Crystal & System & Method & Remark & Net spin on the atom (in its Voronoi cell) [electrons] & Net s spin on the atom (in its PAW sphere) [electrons] & Net p spin on the atom (in its PAW sphere) [electrons] & Net d spin on the atom (in its PAW sphere) [electrons] \\
\hline
Si & substitutional Mn (Mn_Si), charge +1, spin 1, about Td symmetry, nucleus: Si with 4 Si at 2.36 Å, 5.95 Å from the atom with the most spin, mean of 12 alike & HSE06 & may be spin-contaminated & -0.025 & -0.001 & -0.011 & -0.001 \\